Compound  Space group  System  Theory  Remark  Result
Ba4SbBiO  I4mm  -  DFT-r2SCAN  -  E_form -1.8 eV/atom
HfZrVS6  R3  -  r2SCAN+D3(BJ)  -  electronic density of states near the Fermi level (within about 0.4 eV) 0.346 states/eV per atom; spin polarization ratio near the Fermi energy 84.53 %; maximum atom-resolved spin moment 1.179 μB
Pt6Cu3NiAl6  I4mm  -  SOGGA11  -  electronic density of states near the Fermi level (within about 0.4 eV) 0.383 states/eV per atom
Be3HgTeS3  R3m  -  MACE-MPA-0 (machine-learned potential)  -  volume 19 Å^3/atom
CsRb3K2Bi2  P3m1  neutral Cs_K center (next to 3 Bi, 3 Cs and 3 Rb), cell size N_atoms = 32  DFT-PBEsol  -  electronic density of states near the Fermi level (within about 0.4 eV) 0.641 states/eV per atom
1T-PdSe2  P-3m1  (11-20) surface, 3.8 Å film  HISS  doubtful  calculated direct gap Eg,dir 0.687 eV
Cr15Sb  I41/amd  pair in the far arrangement  DFT-r2SCAN  doubtful: the cell, or its vacuum, may be too small for this result  defect–defect interaction energy (negative if attractive) 0.379 eV
Pt3Al  P4/mbm  Zn substituting for Al, 12.5% Zn  HSEsol  doubtful: the k-mesh, or the interpolation on it, may be too coarse  electronic density of states near the Fermi level (within about 0.4 eV) 0.411 states/eV per atom
TaW2Mo5  I4/mmm  neutral Mo_W center, 32-atom supercell, referenced to the pure elements  rev-vdW-DF2  doubtful: it includes the strain energy of another functional's geometry  formation energy 0.0 eV
PtZnIn  F-43m  (110) surface plane, 8.7 Å thin film  DFT-PBEsol  -  E_surf 1.0 J/m²
TaTi5C4Si2  P-3m1  Hf_Ti center (site 1 of 3), substitution level 1/20  r2SCAN+SOC  doubtful: it includes the strain energy of another functional's geometry  substitution energy E_sub 0.2 eV
Hf3RhPd2Al3  P-62m  -  PET-OMAD-S (machine-learned potential)  -  K0 143 GPa
YbAu2Si2  -  (100)-oriented film, thickness ~11 Å, Ag replacing the outermost Au atoms  DFT-r2SCAN  4f levels left out  calculated Eg 0.0 eV
Mg3Ir2Ag  P4/mmm  (110) surface plane, 9.0 Å thin film  DFT-PBEsol  -  E_surf 1.6 J/m²
CrB-type ScSi  Cmcm  -  HISS  -  electronic density of states near the Fermi level (within about 0.4 eV) 0.375 states/eV per atom
Ta3Ir  Pm-3n  -  rVV10  -  electronic density of states near the Fermi level (within about 0.4 eV) 0.568 states/eV per atom
VPd6CuAu  Cm  -  DFT-PBEsol  -  density 12.28 g/cm^3; mean nearest-neighbour distance 2.616 Å; a 8.552 Å; unit cell dimension b 3.879 Å; c 8.112 Å; β angle of the conventional unit cell 107.3 deg
Na3As-type trisodium phosphide  -  (10-10) surface plane, 17.1 Å thin film  DFT-PBEsol  -  calculated Eg 0.0 eV
IrPd3Ge2Si2  Pm  As substituting for Ge (site 2 of 2), 25% As  optB88-vdW  -  electronic density of states near the Fermi level (within about 0.4 eV) 0.291 states/eV per atom
Ti2CF2 MXene  -  nanosheet, 1-layer  HSE06+D3(BJ)  doubtful: it includes the strain energy of another functional's geometry  E_form -2.2 eV/atom
RbSbO2  C2/c  neutral Cu_i center, cell size N_atoms = 32  DFT-HSE06  -  maximum host-atom displacement 0.634 Å
Y2Rh3Au  R-3m  In_Au center, substitution level 1/4  DFT-PBEsol  -  substitution energy E_sub 0.2 eV
Rb2CuTaS4  Fddd  (100) surface plane, 5.5 Å thin film  DFT-r2SCAN  -  mean nearest-neighbour distance 2.495 Å; separation of the film's two opposite outermost atomic planes 6.075 Å; smallest interatomic separation 2.156 Å
breyite (monocalcium silicate)  -  Sb_Si center (site 1 of 3), substitution level 1/6  r2SCAN+rVV10  -  substitution energy E_sub 6.9 eV